a-HfO₂ surface, F surface density 6.7 nm⁻², ligand transfer F* + AlCl(CH3)2 → CH3* + AlFCl(CH3), which hands CH3 to a top Hf atom (originally bonded to 5 F and 1 O), 1.19 nm² cell / transition-state theory on ωB97M-V//r2SCAN+rVV10 (remark: r2SCAN+rVV10 missed its lab check on barriers; one patch of a glass that a learned potential made; the barrier may be largely the molecule's release from another site; the products lie above the transition state; the surface is metastable, as it has a lower form) / log10 of the rate coefficient in s⁻¹ for crossing the activation barrier from the adsorbed state, 150 °C: 2.1 / log10 of the rate coefficient in s⁻¹ for crossing the activation barrier from the adsorbed state, 250 °C: 4.0 / log10 of the rate coefficient in s⁻¹ for crossing the activation barrier from the adsorbed state, 350 °C: 5.3
α-cristobalite SiO2(101) with 4.9 F per nm², etch step (*O)SiF3 + HF(g) + HF(g) → *OH + HF(g) + SiF4(g) (HF breaking the last Si-O back bond, with a second HF as the proton's relay; once the site has reacted with 2 HF), 1.63 nm² cell / transition-state theory on r2SCAN+rVV10 (remark: this method missed its lab check on barriers; a lower adsorbed state, with the proton already passed, may exist) / log₁₀[k(25 °C)/s⁻¹] for reaction from the adsorbed complex: -7.8 / log₁₀[k(250 °C)/s⁻¹] for reaction from the adsorbed complex: 0.6 / log₁₀[k(600 °C)/s⁻¹] for reaction from the adsorbed complex: 5.0
clean Si(001)-2x1, Ge top layer, reaction Ge2H6(g) → GeH3* + GeH3* (dissociative adsorption; the two halves go to facing atoms of two dimer rows) at whichever two nearby dimer atoms give the lowest path (bare Ge and bare Ge), 2.36 nm² cell / transition-state theory on HSE06-D3(BJ)//r2SCAN+rVV10 (remark: r2SCAN+rVV10 missed its lab check on barriers) / lg(k/s⁻¹), adsorbed state → TS, at 800 °C: 9.4 / lg(k/s⁻¹), adsorbed state → TS, at 1000 °C: 9.9
otherwise clean Si(001)-2×1, reaction GaCl2* → GaCl* + Cl* (decomposition of an adsorbed fragment; the group's Cl moves to a surface Si atom that is three or more bonds from its site, and its Ga atom bonds to a surface Si atom that is two bonds from its site) at the two atoms of one dimer (Si-GaCl2 and Si-Cl), 2.36 nm² cell / transition-state theory on HSE06-D3(BJ)//r2SCAN+rVV10 (remark: r2SCAN+rVV10 missed its lab check on barriers; a lower path may exist; a state with two lone dangling bonds may have a lower, spin-polarized form; the reference surface isn't in its lowest form) / log10 of the rate constant in s⁻¹ from an intermediate at 400 °C: 12.2 / log10 of the rate constant in s⁻¹ from an intermediate at 600 °C: 12.2 / log10 of the rate constant in s⁻¹ from an intermediate at 800 °C: 12.3 / log10 of the rate constant in s⁻¹ from an intermediate at 1000 °C: 12.3
clean (110)-oriented GaAs surface, reaction Be (adatom) + Ga (top layer) → Be (top layer) + Ga (adatom) (an adatom's exchange into the top layer), 1.35 nm² cell / transition-state theory on r2SCAN+rVV10 (remark: not checked against measurements) / log₁₀ of the first-order rate constant for barrier crossing at 400 °C, in s⁻¹: 10.3 / log₁₀ of the first-order rate constant for barrier crossing at 550 °C, in s⁻¹: 10.8 / log₁₀ of the first-order rate constant for barrier crossing at 700 °C, in s⁻¹: 11.1
Si(001) 2×1 surface, H-terminated away from the reaction site, with one P atom in the nearest top-layer site of the same kind not bonded to the reaction site, reaction Si2H6(g) → SiH3* + SiH3* (dissociative adsorption) at the two atoms of one dimer (bare Si and bare Si), no H on P, 2.36 nm² cell / transition-state theory on rev-vdW-DF2//r2SCAN+rVV10 (remark: r2SCAN+rVV10 missed its lab check on barriers) / lg(k/s⁻¹), adsorbed state → TS, at 800 °C: 10.5 / lg(k/s⁻¹), adsorbed state → TS, at 1000 °C: 10.8
α-AlF3(01-12) at its fivefold site, ligand transfer F* + HCOOH → HCOO* + HF, which hands HCOO to a top Al atom (originally bonded to 5 F), 1.92 nm² cell / transition-state theory on rev-vdW-DF2//r2SCAN+rVV10 (remark: r2SCAN+rVV10 missed its lab check on barriers; a lower path may exist) / log10 of the rate coefficient in s⁻¹ for crossing the activation barrier from the adsorbed state, 150 °C: -6.6 / log10 of the rate coefficient in s⁻¹ for crossing the activation barrier from the adsorbed state, 250 °C: -3.0 / log10 of the rate coefficient in s⁻¹ for crossing the activation barrier from the adsorbed state, 350 °C: -0.5
H-terminated GaN(0001) apart from the reaction site, reaction OH* + H* → O* + H2(g) (elimination from an adsorbed fragment; the group's H leaves with the other site's H) at two neighbouring top atoms (Ga-OH and Ga-H), H on three top atoms in four, 1.05 nm² cell / transition-state theory on ωB97M-V//r2SCAN+rVV10 (remark: not checked against measurements; the surface rearranged as it relaxed) / log₁₀ of the first-order rate constant for barrier crossing at 700 °C, in s⁻¹: 4.0 / log₁₀ of the first-order rate constant for barrier crossing at 900 °C, in s⁻¹: 5.4 / log₁₀ of the first-order rate constant for barrier crossing at 1100 °C, in s⁻¹: 6.4
β-Si₃N₄(0001) with mixed NH₂ (6.0 per nm²) and NH (6.0 per nm²) termination, reaction N-SiHCl2* + NH3 → N-SiHCl(NH2)* + HCl (co-reactant's ligand exchange; following N-H* + SiHCl3 → N-SiHCl2* + HCl; the grafted Si is bonded to one NH of the surface), 1.50 nm² cell / transition-state theory on ωB97M-V//r2SCAN+rVV10 (remark: r2SCAN+rVV10 missed its lab check on barriers; the products lie above the transition state) / lg(k/s⁻¹), adsorbed state → TS, at 300 °C: 10.7 / lg(k/s⁻¹), adsorbed state → TS, at 400 °C: 11.2
hydroxylated (0001) surface of α-Al₂O₃ with a bridging OH density of 15.3 nm⁻², reaction O-H* + SiCl4 → O-SiCl3* + HCl (first ligand exchange), 1.37 nm² cell / transition-state theory on rev-vdW-DF2//r2SCAN+rVV10 (remark: r2SCAN+rVV10 missed its lab check on barriers) / lg(k/s⁻¹), adsorbed state → TS, at 300 °C: 5.4 / lg(k/s⁻¹), adsorbed state → TS, at 400 °C: 6.4
Al(111) + 3.6 F nm⁻² (terrace), etch step *AlF2 + *F → AlF3(g) (the Al is an adatom, and takes F from the terrace), 1.10 nm² cell / transition-state theory on r2SCAN+rVV10 (remark: not checked against measurements; a higher saddle may lie on the way; the products lie above the transition state) / log10 of the barrier-crossing rate constant in s⁻¹ at 25 °C: 9.9 / log10 of the barrier-crossing rate constant in s⁻¹ at 250 °C: 11.4 / log10 of the barrier-crossing rate constant in s⁻¹ at 600 °C: 12.1
pristine W(110) surface, reaction C5H5* + H* → CpH (ligand's removal by adsorbed hydrogen; following CpH → C5H5* + H*), 1.13 nm² cell / transition-state theory on r2SCAN+rVV10 (remark: not checked against measurements; the products lie above the transition state) / log₁₀ of the first-order rate constant for barrier crossing at 100 °C, in s⁻¹: 0.7 / log₁₀ of the first-order rate constant for barrier crossing at 200 °C, in s⁻¹: 3.4 / log₁₀ of the first-order rate constant for barrier crossing at 300 °C, in s⁻¹: 5.1 / log₁₀ of the first-order rate constant for barrier crossing at 400 °C, in s⁻¹: 6.3